DFT results

When interstitial B diffusion in dititanium nitride in P4_2/mnm, No. 136 (top of the minimum-energy path for diffusion along [001], 4 Ti and 4 N in the coordination shell of B) is calculated with DFT (r2SCAN), the shortest B-Ti interatomic distance is 2.09 angstrom, the shortest B-N interatomic distance is 2.69 angstrom, the d(B–nearest ideal Ti site) is 1.93 angstrom and the site-to-site distance d for the B jump is 1.51 angstrom.